Simulation summary

Q: What does r²SCAN on r²SCAN+rVV10 geometries give for the reaction Si-O + HCl → Si-Cl + H-O of one molecule with one Si-O bond in amorphous SiO2 of ordinary density, built by bond switching (at one 1.62 Å bond picked for a low transition state, with the attacked Si bonded to 4 O, and the leaving O to 2 Si at an angle of 122° to the bond) (remark: not checked against measurements; the glass is a bond-switching model)?
A: The insertion energy of the intact molecule from the gas phase to a site beside the bond in the empty glass is 0.17 eV.

Q: What does r²SCAN+rVV10 give for a 3-atom Nb cluster on TiN(111) capped by 1 ML O occupying the N sites of the following layer (without surface reaction) (remark: this method missed its lab check; rests on an intact structure that is metastable against reacting with the surface; an idealized termination)?
A: The E(heaped or upright) − E(flat-lying) is 1.02 eV.